Relaxed structures from a DFT study of interstitial H at the P core of the Lomer edge dislocation in InP (F-43m)

They can include metastable forms and reference structures, such as a clean host or a free molecule. Learned potentials proposed many of the starting structures, and made any amorphous part.

The defect in the dipole's cell (HIn280P280, charge +1, net moment 2 μB), relaxed in r2SCAN:
561
Lattice="20.6708 -20.9767 -2.0937 20.6722 20.9767 2.0832 0 0 16.707" pbc="T T T"
In 20.694 -18.756 -0.011
P 18.724 -17.201 -0.007
P 22.857 -17.25 -0.007
In 21.265 -12.76 -0.001
In 25.395 -12.795 -0.006
In 17.213 -12.644 -0.002
In 13.13 -12.453 -0.005
P 23.348 -11.251 -0.005
P 27.548 -11.339 -0.006
P 19.281 -11.189 -0.003
P 11.02 -11.098 -0.002
P 15.231 -11.1 -0.003
In 8.926 -6.954 -0.003
In 13.114 -6.954 -0.004
In 17.19 -6.825 -0.005
In 21.204 -6.728 -0.007
In 25.355 -6.723 -0.005
In 29.561 -6.671 0.009
In 33.821 -6.671 0.008
P 11.02 -5.604 -0.004
P 6.942 -5.425 -0.002
P 15.098 -5.425 -0.004
P 19.119 -5.217 -0.005
P 23.233 -5.209 -0.01
P 27.409 -5.17 -0.009
P 35.973 -5.169 -0.011
In 9.654 -1.172 -0.003
In 12.386 -1.172 -0.003
In 1.552 -0.751 -0.004
In 5.709 -0.828 -0.002
In 16.331 -0.828 -0.005
In 20.487 -0.751 -0.008
In 24.706 -0.721 -0.016
In 38.677 -0.721 -0.019
In 28.954 -0.629 -0.003
In 34.429 -0.63 -0.004
P 31.691 -5.14 0.058
P 9.101 -2.613 2.038
P 12.939 -2.613 2.038
P 20.229 -20.198 2.083
In 23.116 -15.775 2.082
In 18.999 -15.743 2.083
P 25.276 -14.308 2.08
P 21.105 -14.24 2.083
P 17.118 -14.076 2.084
In 27.538 -9.795 2.087
In 11.02 -9.703 2.086
In 15.227 -9.706 2.087
In 19.298 -9.742 2.083
In 23.365 -9.748 2.083
P 8.914 -8.339 2.09
P 13.126 -8.339 2.089
P 17.264 -8.243 2.084
P 21.312 -8.206 2.082
P 25.448 -8.246 2.082
P 29.609 -8.218 2.094
In 11.02 -4.202 2.069
In 7.036 -4.015 2.092
In 15.005 -4.015 2.09
In 18.904 -3.755 2.084
In 23.021 -3.725 2.08
In 27.262 -3.656 2.079
In 36.12 -3.656 2.078
In 31.691 -3.509 2.084
P 5.257 -2.261 2.089
P 16.782 -2.261 2.086
P 20.877 -2.206 2.082
P 25.047 -2.193 2.079
P 38.335 -2.193 2.076
P 29.36 -2.109 2.081
P 34.021 -2.109 2.08
In 8.524 2.037 2.079
In 13.517 2.037 2.077
In 4.21 2.2 2.083
In 17.83 2.201 2.079
In 22.017 2.221 2.077
In 26.107 2.25 2.067
In 37.276 2.251 2.063
In 29.914 2.764 2.083
In 33.469 2.765 2.083
P 11.02 3.237 2.081
P 6.469 3.617 2.09
P 15.571 3.617 2.088
P 19.855 3.727 2.082
P 23.987 3.775 2.081
P 27.807 4.078 2.081
P 35.576 4.079 2.08
P 31.691 4.478 2.078
In 8.942 8.031 2.087
In 13.1 8.031 2.087
In 17.317 8.182 2.085
In 21.447 8.216 2.087
In 25.499 8.332 2.084
In 29.582 8.523 2.08
P 11.021 9.617 2.087
P 15.164 9.638 2.086
P 19.364 9.726 2.086
P 23.431 9.788 2.084
P 27.481 9.876 2.082
In 21.507 14.249 2.082
In 25.522 14.151 2.082
In 17.357 14.254 2.087
P 19.479 15.768 2.08
P 23.593 15.76 2.083
In 20.694 -18.755 4.177
P 18.723 -17.201 4.173
P 22.857 -17.25 4.171
In 21.263 -12.76 4.167
In 25.391 -12.801 4.17
In 17.215 -12.646 4.171
In 13.13 -12.454 4.175
P 23.347 -11.252 4.169
P 27.544 -11.35 4.169
P 19.281 -11.188 4.17
P 11.02 -11.099 4.173
P 15.233 -11.105 4.172
In 8.938 -6.94 4.175
In 13.102 -6.94 4.174
In 17.195 -6.827 4.173
In 21.206 -6.73 4.171
In 25.357 -6.725 4.17
In 29.578 -6.646 4.169
In 33.804 -6.646 4.168
P 11.02 -5.565 4.174
P 6.938 -5.43 4.175
P 15.102 -5.43 4.173
P 19.122 -5.216 4.172
P 23.236 -5.21 4.171
P 27.413 -5.168 4.17
P 35.969 -5.167 4.168
P 31.691 -5.06 4.169
In 9.536 -1.357 4.174
In 12.504 -1.357 4.173
In 1.562 -0.755 4.176
In 5.722 -0.825 4.175
In 16.318 -0.825 4.173
In 20.477 -0.755 4.172
In 24.691 -0.725 4.171
In 38.691 -0.725 4.167
In 28.962 -0.644 4.169
In 34.42 -0.644 4.168
P 7.994 0.619 4.175
P 14.046 0.619 4.173
P 3.761 0.756 4.176
P 18.278 0.756 4.172
P 22.481 0.779 4.171
P 26.699 0.841 4.17
P 36.683 0.842 4.167
P 30.575 1.38 4.169
P 32.809 1.381 4.169
In 11.02 4.837 4.173
In 6.654 5.121 4.175
In 15.386 5.121 4.173
In 19.595 5.202 4.171
In 23.712 5.233 4.171
In 27.693 5.507 4.169
In 35.691 5.508 4.168
In 31.692 5.826 4.168
P 8.918 6.458 4.173
P 13.123 6.458 4.173
P 17.435 6.669 4.171
P 21.606 6.737 4.171
P 25.594 6.9 4.17
P 29.586 7.137 4.169
P 33.797 7.138 4.168
In 11.021 11.177 4.177
In 15.174 11.182 4.179
In 19.347 11.228 4.173
In 23.413 11.234 4.17
In 27.485 11.269 4.172
P 17.264 12.731 4.174
P 25.448 12.733 4.17
P 13.102 12.759 4.186
P 21.399 12.771 4.171
In 23.808 17.222 4.171
In 19.69 17.252 4.17
P 21.835 18.77 4.17
P 29.609 -8.218 6.244
P 20.222 -20.194 6.267
In 23.124 -15.772 6.259
In 19.015 -15.727 6.254
P 25.284 -14.309 6.259
P 21.119 -14.23 6.255
P 17.123 -14.072 6.258
In 27.538 -9.796 6.252
In 11.02 -9.704 6.263
In 15.228 -9.709 6.26
In 19.298 -9.746 6.261
In 23.363 -9.749 6.257
P 8.913 -8.341 6.259
P 13.127 -8.341 6.258
P 17.265 -8.245 6.261
P 21.311 -8.207 6.26
P 25.447 -8.247 6.257
In 11.02 -4.202 6.279
In 7.035 -4.014 6.259
In 15.004 -4.014 6.256
In 18.904 -3.755 6.26
In 23.021 -3.725 6.262
In 27.262 -3.656 6.26
In 36.12 -3.656 6.259
In 31.69 -3.509 6.253
P 9.101 -2.612 6.31
P 12.938 -2.612 6.31
P 5.257 -2.261 6.262
P 16.782 -2.261 6.259
P 20.876 -2.206 6.261
P 25.047 -2.193 6.262
P 38.335 -2.193 6.259
P 29.36 -2.109 6.258
P 34.021 -2.109 6.257
In 8.524 2.037 6.27
In 13.517 2.037 6.269
In 4.21 2.2 6.268
In 17.831 2.201 6.264
In 22.017 2.221 6.265
In 26.107 2.25 6.274
In 37.276 2.251 6.271
In 29.915 2.765 6.255
In 33.469 2.765 6.255
P 11.02 3.237 6.266
P 6.469 3.617 6.259
P 15.571 3.617 6.258
P 19.855 3.727 6.261
P 23.988 3.775 6.261
P 27.807 4.078 6.258
P 35.576 4.08 6.257
P 31.691 4.479 6.26
In 8.941 8.026 6.262
In 13.1 8.026 6.261
In 17.321 8.176 6.261
In 21.449 8.216 6.256
In 25.497 8.33 6.256
In 29.583 8.521 6.259
P 11.021 9.611 6.262
P 15.168 9.627 6.261
P 19.365 9.724 6.259
P 23.431 9.789 6.257
P 27.479 9.871 6.258
In 25.517 14.149 6.259
In 21.505 14.247 6.26
In 17.354 14.252 6.261
P 19.476 15.767 6.261
P 23.59 15.76 6.259
P 18.759 -17.171 8.342
P 22.872 -17.243 8.348
In 21.267 -12.758 8.346
In 25.397 -12.794 8.345
P 27.55 -11.338 8.346
P 19.281 -11.191 8.348
P 23.35 -11.25 8.345
P 15.233 -11.103 8.35
In 17.191 -6.826 8.349
In 21.205 -6.73 8.349
In 25.354 -6.725 8.344
In 29.561 -6.672 8.329
In 33.821 -6.671 8.329
P 15.098 -5.425 8.349
P 19.119 -5.217 8.349
P 27.409 -5.171 8.348
P 35.973 -5.17 8.347
P 31.691 -5.141 8.28
In 28.954 -0.63 8.342
In 34.429 -0.63 8.34
P 30.575 1.381 8.342
P 32.808 1.382 8.342
In 15.381 5.115 8.349
In 19.588 5.205 8.348
In 23.697 5.248 8.342
In 27.687 5.511 8.347
In 35.697 5.512 8.346
P 17.427 6.668 8.35
P 21.594 6.746 8.344
P 25.589 6.904 8.343
P 29.587 7.134 8.347
P 33.797 7.135 8.345
In 11.021 11.177 8.348
In 15.174 11.181 8.344
In 19.349 11.227 8.347
In 23.414 11.231 8.348
In 27.484 11.267 8.345
P 17.265 12.73 8.348
P 25.447 12.732 8.348
P 13.102 12.759 8.337
P 21.401 12.77 8.348
In 23.808 17.221 8.348
P 21.835 18.77 8.349
In 20.711 -18.746 8.356
In 17.213 -12.65 8.351
In 13.131 -12.455 8.351
P 11.02 -11.1 8.351
In 8.926 -6.955 8.351
In 13.114 -6.955 8.35
P 11.02 -5.604 8.351
P 6.942 -5.426 8.351
P 23.233 -5.21 8.351
In 9.654 -1.172 8.351
In 12.386 -1.172 8.351
In 1.552 -0.751 8.356
In 5.709 -0.828 8.353
In 16.331 -0.827 8.35
In 20.487 -0.751 8.352
In 24.706 -0.721 8.357
In 38.676 -0.721 8.353
P 7.927 0.638 8.352
P 14.113 0.638 8.35
P 3.748 0.753 8.354
P 18.291 0.754 8.351
P 22.489 0.782 8.355
P 26.697 0.863 8.38
P 36.686 0.864 8.377
In 11.021 4.844 8.351
In 6.66 5.115 8.351
In 31.692 5.821 8.357
P 8.918 6.46 8.351
P 13.123 6.46 8.351
In 19.69 17.252 8.351
In 31.69 -3.613 10.345
P 29.408 -2.212 10.334
P 33.973 -2.213 10.333
P 20.253 -20.193 10.437
In 23.128 -15.768 10.436
In 19.022 -15.724 10.437
P 25.286 -14.301 10.435
P 21.124 -14.225 10.437
P 17.119 -14.079 10.437
In 27.544 -9.787 10.435
In 11.02 -9.705 10.439
In 15.228 -9.71 10.44
In 19.298 -9.747 10.436
In 23.366 -9.749 10.435
P 8.913 -8.342 10.443
P 13.127 -8.342 10.442
P 17.265 -8.246 10.437
P 21.312 -8.209 10.436
P 25.448 -8.244 10.434
P 29.615 -8.205 10.433
In 11.02 -4.202 10.423
In 7.036 -4.016 10.445
In 15.005 -4.016 10.443
In 18.903 -3.756 10.438
In 23.024 -3.718 10.441
In 27.245 -3.653 10.444
In 36.137 -3.652 10.442
P 9.101 -2.613 10.392
P 12.939 -2.613 10.391
P 5.259 -2.262 10.443
P 16.782 -2.261 10.44
P 20.874 -2.207 10.44
P 38.338 -2.185 10.447
In 8.528 2.038 10.432
In 13.513 2.038 10.431
In 4.221 2.203 10.438
In 17.821 2.203 10.435
In 22.001 2.23 10.444
In 29.884 2.766 10.415
In 33.501 2.765 10.415
P 11.021 3.238 10.435
P 6.476 3.62 10.444
P 15.564 3.62 10.442
P 19.84 3.733 10.438
P 23.953 3.804 10.43
P 27.779 4.08 10.427
P 35.604 4.08 10.426
P 31.692 4.456 10.437
In 8.942 8.031 10.439
In 13.099 8.031 10.438
In 17.315 8.183 10.436
In 21.445 8.218 10.434
In 25.499 8.326 10.437
In 29.581 8.521 10.435
P 11.021 9.618 10.438
P 15.162 9.639 10.438
P 19.362 9.727 10.436
P 23.432 9.785 10.435
P 27.479 9.873 10.435
In 21.507 14.247 10.438
In 25.521 14.151 10.436
In 17.357 14.253 10.436
P 19.479 15.767 10.441
P 23.593 15.759 10.436
P 25.044 -2.185 10.45
In 26.05 2.265 10.517
In 37.335 2.266 10.514
In 20.711 -18.745 12.518
P 18.759 -17.171 12.532
P 22.873 -17.243 12.525
In 21.267 -12.757 12.527
In 25.397 -12.793 12.525
In 17.216 -12.652 12.525
In 13.131 -12.456 12.526
P 27.55 -11.338 12.524
P 19.28 -11.19 12.526
P 23.351 -11.249 12.526
P 11.02 -11.101 12.528
P 15.235 -11.108 12.526
In 8.938 -6.941 12.527
In 13.102 -6.941 12.526
In 17.194 -6.829 12.526
In 21.206 -6.732 12.525
In 25.358 -6.725 12.524
In 29.588 -6.649 12.523
In 33.794 -6.649 12.522
P 11.02 -5.566 12.527
P 6.938 -5.431 12.528
P 15.102 -5.431 12.526
P 19.121 -5.219 12.525
P 23.235 -5.213 12.524
P 27.416 -5.172 12.523
P 35.966 -5.172 12.522
P 31.691 -5.071 12.522
H 31.688 -1.551 12.522
In 9.536 -1.358 12.528
In 12.506 -1.358 12.527
In 29.817 -0.991 12.523
In 33.556 -0.995 12.522
In 5.73 -0.826 12.529
In 16.311 -0.826 12.526
In 1.575 -0.749 12.53
In 20.466 -0.749 12.525
In 24.736 -0.654 12.524
In 38.648 -0.653 12.521
P 7.999 0.621 12.528
P 14.041 0.621 12.527
P 3.775 0.759 12.53
P 18.265 0.759 12.526
P 22.459 0.783 12.525
P 26.729 0.87 12.524
P 36.657 0.873 12.521
P 30.575 1.438 12.522
P 32.808 1.438 12.522
In 11.021 4.84 12.528
In 6.661 5.125 12.529
In 15.381 5.125 12.527
In 19.584 5.209 12.526
In 23.69 5.252 12.524
In 27.695 5.502 12.523
In 35.689 5.502 12.521
In 31.693 5.815 12.522
P 8.921 6.463 12.528
P 13.12 6.463 12.527
P 17.426 6.676 12.527
P 21.589 6.751 12.525
P 25.593 6.897 12.523
P 29.59 7.132 12.522
P 33.795 7.133 12.521
In 11.021 11.183 12.525
In 15.168 11.19 12.527
In 19.346 11.227 12.526
In 23.414 11.23 12.524
In 27.484 11.266 12.525
P 17.263 12.732 12.525
P 25.447 12.73 12.523
P 13.097 12.772 12.526
P 21.4 12.768 12.525
In 23.809 17.22 12.525
In 19.687 17.259 12.531
P 21.838 18.77 12.528
In 26.05 2.265 14.531
In 37.335 2.267 14.528
P 20.222 -20.195 14.606
In 23.126 -15.771 14.614
In 19.015 -15.727 14.62
P 25.286 -14.306 14.613
P 21.119 -14.23 14.618
P 17.123 -14.072 14.619
In 27.544 -9.787 14.612
In 11.02 -9.704 14.615
In 15.228 -9.709 14.612
In 19.298 -9.746 14.615
In 23.365 -9.748 14.614
P 8.913 -8.341 14.612
P 13.127 -8.341 14.611
P 17.265 -8.245 14.615
P 21.311 -8.208 14.614
P 25.448 -8.244 14.614
P 29.614 -8.205 14.613
In 11.02 -4.202 14.631
In 7.035 -4.016 14.612
In 15.004 -4.016 14.61
In 18.903 -3.756 14.613
In 23.024 -3.718 14.607
In 27.245 -3.652 14.603
In 36.137 -3.652 14.601
P 5.258 -2.262 14.614
P 16.781 -2.262 14.612
P 20.874 -2.207 14.611
P 25.044 -2.185 14.598
P 38.338 -2.184 14.594
In 8.528 2.038 14.625
In 13.513 2.039 14.623
In 4.221 2.203 14.621
In 17.82 2.204 14.617
In 22.001 2.231 14.606
In 29.884 2.766 14.63
In 33.5 2.766 14.63
P 11.021 3.239 14.62
P 6.477 3.621 14.613
P 15.564 3.62 14.611
P 19.839 3.734 14.614
P 23.953 3.805 14.619
P 27.779 4.08 14.619
P 35.604 4.081 14.618
P 31.692 4.457 14.608
In 8.944 8.033 14.617
In 13.098 8.033 14.616
In 17.315 8.183 14.616
In 21.445 8.219 14.616
In 25.496 8.324 14.61
In 29.582 8.52 14.61
P 11.021 9.622 14.617
P 15.162 9.639 14.616
P 19.362 9.727 14.616
P 23.432 9.786 14.613
P 27.478 9.868 14.612
In 25.518 14.147 14.612
In 21.506 14.245 14.613
In 17.354 14.252 14.615
P 19.477 15.764 14.614
P 23.591 15.758 14.613
In 31.69 -3.613 14.699
P 9.1 -2.613 14.663
P 12.939 -2.613 14.663
P 29.408 -2.212 14.711
P 33.973 -2.213 14.711
P 7.927 0.638 16.704
P 14.113 0.637 16.703
P 3.749 0.753 16.705
P 18.291 0.754 16.7
P 22.488 0.782 16.694
P 26.697 0.863 16.667
P 36.686 0.864 16.664
P 30.575 1.381 16.702
P 32.808 1.382 16.702
In 11.021 4.846 16.705
In 6.661 5.117 16.706
In 15.38 5.116 16.704
In 19.587 5.206 16.703
In 23.697 5.249 16.707
In 27.687 5.511 16.699
In 35.697 5.512 16.698
In 31.693 5.821 16.688
P 8.918 6.463 16.705
P 13.123 6.463 16.704
P 17.426 6.671 16.704
P 21.593 6.747 16.706
P 25.589 6.904 16.705
P 29.587 7.134 16.7
P 33.797 7.136 16.699
In 11.021 11.184 16.707
In 15.168 11.19 16.704
In 19.347 11.229 16.704
In 23.414 11.231 16.702
In 27.484 11.267 16.697
P 17.264 12.733 16.705
P 25.447 12.731 16.702
P 13.097 12.772 16.706
P 21.401 12.768 16.702
In 23.809 17.22 16.7
In 19.687 17.259 16.697
P 21.838 18.77 16.699
